Simulation summary

| Crystal | Symmetry | Theory | Remark | Result |
|---|---|---|---|---|
| Fe$_{2}$Rh$_{3}$Si | P2/m | r²SCAN | - | maximum local moment m$_{max}$ 3.18 μ_B; saturation magnetization 1.10 T; Fermi-level spin polarization magnitude 14 %; energy of the lowest non-ferromagnetic order relative to the ferromagnetic state 13 meV per magnetic atom |
| MgMn$_{4}$Ge$_{3}$ | P4mm | r²SCAN | - | maximum local moment m$_{max}$ 4.05 μ_B; saturation magnetization 0.00 T; Fermi-level spin polarization magnitude 4 %; energy of the lowest non-ferromagnetic order relative to the ferromagnetic state -64 meV per magnetic atom |
| Fe$_{2}$UO$_{6}$ | P$\bar{3}$1m | r²SCAN | - | maximum local moment m$_{max}$ 3.85 μ_B; saturation magnetization 0.00 T; energy of the lowest non-ferromagnetic order relative to the ferromagnetic state -23 meV per magnetic atom |
| YFe$_{4}$Si$_{2}$ | Pnnm | r²SCAN | - | maximum local moment m$_{max}$ 2.58 μ_B; saturation magnetization 1.07 T; Fermi-level spin polarization magnitude 24 %; energy of the lowest non-ferromagnetic order relative to the ferromagnetic state 8 meV per magnetic atom |
| RuV$_{2}$O$_{6}$ | P2$_{1}$ | r2SCAN+U | - | maximum local moment m$_{max}$ 0.83 μ_B; saturation magnetization 0.00 T |
| Li$_{21}$Mg$_{6}$Mn$_{5}$N$_{20}$ | P1 | r2SCANh | the magnetic order is undecided | maximum local moment m$_{max}$ 1.62 μ_B; saturation magnetization 0.18 T; energy of the lowest non-ferromagnetic order relative to the ferromagnetic state 2 meV per magnetic atom |
| ponomarevite (K$_{4}$Cu$_{4}$OCl$_{10}$) | - | r2SCAN+U | - | maximum local moment m$_{max}$ 0.63 μ_B; saturation magnetization 0.00 T; energy of the lowest non-ferromagnetic order relative to the ferromagnetic state -10 meV per magnetic atom |
| CuCdO$_{2}$ | P2$_{1}$/m | r2SCAN+U | - | maximum local moment m$_{max}$ 0.60 μ_B; saturation magnetization 0.00 T; energy of the lowest non-ferromagnetic order relative to the ferromagnetic state -114 meV per magnetic atom |
| RuTa$_{2}$O$_{7}$ | P2$_{1}$/c | r2SCAN+rVV10 | - | maximum local moment m$_{max}$ 0.94 μ_B; saturation magnetization 0.00 T; energy of the lowest non-ferromagnetic order relative to the ferromagnetic state -68 meV per magnetic atom |
| FeO2 | C2/m | r2SCAN+U+rVV10 | - | maximum local moment m$_{max}$ 1.93 μ_B; saturation magnetization 0.00 T; energy of the lowest non-ferromagnetic order relative to the ferromagnetic state -1.9 meV per magnetic atom |
| CrVO$_{3}$ | R3c | r2SCAN+U | the magnetic order is undecided | maximum local moment m$_{max}$ 2.39 μ_B; saturation magnetization 0.00 T; energy of the lowest non-ferromagnetic order relative to the ferromagnetic state -29 meV per magnetic atom |
| Cu$_{2}$TaO$_{4}$ | P2$_{1}$/c | r2SCAN+rVV10 | - | maximum local moment m$_{max}$ 0.63 μ_B; saturation magnetization 0.00 T; energy of the lowest non-ferromagnetic order relative to the ferromagnetic state -15 meV per magnetic atom |
| FeNb$_{3}$Se$_{8}$ | P$\bar{3}$m1 | r2SCAN+rVV10 | - | maximum local moment m$_{max}$ 3.49 μ_B; saturation magnetization 0.00 T; Fermi-level spin polarization magnitude 0.00 %; energy of the lowest non-ferromagnetic order relative to the ferromagnetic state -33.5 meV per magnetic atom |
| Sc2CrMoN5 | P-1 | r²SCAN | - | maximum local moment m$_{max}$ 2.18 μ_B; saturation magnetization 0.00 T; energy of the lowest non-ferromagnetic order relative to the ferromagnetic state -74 meV per magnetic atom |
| Cr$_{5}$Mn$_{4}$FeH$_{10}$ | P4/m | r²SCAN | - | maximum local moment m$_{max}$ 2.49 μ_B; saturation magnetization 0.00 T; Fermi-level spin polarization magnitude 0.00 % |
| Nd$_{2}$Co$_{3}$Ga | R$\bar{3}$m | r²SCAN | 4f moments left out | maximum local moment m$_{max}$ 1.77 μ_B; saturation magnetization 0.44 T; Fermi-level spin polarization magnitude 12 %; energy of the lowest non-ferromagnetic order relative to the ferromagnetic state 6.2 meV per magnetic atom |